Computed values

[vdW-DF] In2Al2NAs3 in Pmm2: density of states within about 0.4 eV of the Fermi level = 0.059 states/eV per atom
[PET-OMat-S (machine-learned potential)] FeNi3Pd in P-1, #2: shear modulus (Hill average) = 75.26 GPa, Young's modulus (Hill average) = 197.5 GPa, Poisson's ratio (Hill average) = 0.312, longitudinal speed of sound in a polycrystal = 5.424 km/s, transverse speed of sound in a polycrystal = 2.833 km/s, elastic Debye temperature = 412.4 K
[HSE03] CaAg2GeSi in I4mm, (100) surface, 4.3 Å film: calculated band gap = 0.00 eV
[r2SCAN meta-GGA] δ-Pd2Al3 in P-3m1, Cd substituting for Pd, 1 in 18: lattice constant a = 4.241 Å, lattice constant c = 5.166 Å, mean distance from the doped site to its 11 nearest neighbours = 2.791 Å, change in volume per atom = 1.200 %
[HSE06 hybrid DFT] AlGaIn3P6Sc in C2, #5: calculated band gap = 2.27 eV
[r2SCAN meta-GGA] BiCo2MgO6 in R3, #146, neutral antisite cobalt on the magnesium sublattice, 40-atom supercell, referenced to the pure elements (remark: doubtful): defect formation energy = 3.57 eV
[SOGGA] Ag2In3La3Rh in P31m, #157, neutral silver-site vacancy, 27-site supercell: density of states within about 0.4 eV of the Fermi level = 0.918 states/eV per atom
[r2SCAN meta-GGA] CaCrNiAs2 in I-4m2, W substituting for Cr, 1 in 5 (remark: doubtful): substitution energy = 0.84 eV
[r2SCAN meta-GGA] CuNiTe, slab cut parallel to the (001) plane, approximately 12 Å thick, indexed in the ordered unit cell, with Mn on the outermost Cu sites: density of states within about 0.2 eV of the Fermi level = 0.417 states/eV per atom, spin polarisation near the Fermi level = 7.78 %, largest spin moment on one atom = 4.115 μB
[optB88-vdW] Al9Nb2Ta in C2/m, #12 (remark: doubtful: it includes the strain energy of another functional's geometry): energy of formation = -0.37 eV/atom
[DFT (PBEsol)] C7Si6Sn in R3, #146, substitutional nitrogen on the carbon site (next to 3 Si), 7.14% N-doped: calculated widest gap near the Fermi level = 1.446 eV, calculated gap between filled and empty levels = 0.000 eV
[MEAM (force field)] (10-11)-oriented Al2Fe5 surface in R-3m, #166, thickness t = 10.2 Å: surface energy = 2.10 J/m2
[r2SCAN meta-GGA] NiS2, (100) film, about 9 Å thick: work function = 5.22 eV
[optB88-vdW] Br4KRb2Tl in P2/m, #10: calculated widest gap near the Fermi level = 3.663 eV, calculated gap between filled and empty levels = 3.663 eV
[DFT (PBEsol)] (0 1 0)-oriented CdSe3Te2Zn4 surface in Imm2, #44, thickness t = 6.3 Å: surface energy = 0.38 J/m2
[TASK] C in Fd-3m, Ni substituting for C, 1 in 54: reflectance at 589 nm = 16.87 %, refractive index at 589 nm = 2.394, extinction coefficient at 589 nm = 0.008, refractive index at 193 nm = 2.753, extinction coefficient at 193 nm = 0.202
[DFT (PBEsol)] AsFeHLiO5 in P-1, #2, substitutional phosphorus on the oxygen site (site 4 of 5), site fraction 1/20 (remark: not the ground state; doubtful: the cell isn't fully relaxed): net spin moment of the cell = 17 μB, largest spin moment on one atom = 3.918 μB
[r2SCAN meta-GGA] (1 1 0)-oriented Al4Ni5Zr surface in P4/mmm, #123, thickness t = 8.2 Å: surface energy = 1.69 J/m2
[EAM (force field)] AlCo2Cu2 in I4/mmm, #139 (remark: without LO-TO splitting): top optical phonon = 301 cm-1
[r²SCAN+D3(BJ)] Hf2S2SeTe in Pm, #6, substitutional indium on the hafnium site (next to 2 S, 2 Se and 2 Te), site fraction 1/8: substitution energy = 3.46 eV
[SG4] D88 Si3V5: density of states within about 0.4 eV of the Fermi level = 0.942 states/eV per atom
[DFT (PBEsol)] As2PdY2 in P63mc, #186: elastic constant C33 = 105.4 GPa, elastic constant C44 = 61.09 GPa, Poisson's ratio (Hill average) = 0.290, longitudinal speed of sound in a polycrystal = 4.835 km/s, transverse speed of sound in a polycrystal = 2.628 km/s, elastic Debye temperature = 315.6 K
[DFT (PBEsol)] (1 0 0)-oriented CuNiPtTa surface in I-4m2, #119, thickness t = 7.5 Å: surface energy = 2.63 J/m2
[HSE06 hybrid DFT] Ba2Ca3Ag2 in C2/m, (110) surface, 4.2 Å film: work function = 2.45 eV